Q: What does HSE06 give for the (010) Ba2MnScS5 surface (Cmc2_1) (top layer S, then S and Mn, from the bulk band edges)?
A: The CBM depth below vacuum is 4.95 eV.

Task: estimate the r2SCAN with HSE06 band edges result for a vanadium substitutional on Ge in ordered Ge0.25Si0.75O2 (P3_221) (growth conditions most conducive to defect formation).
Answer: midgap formation energy 0.66 eV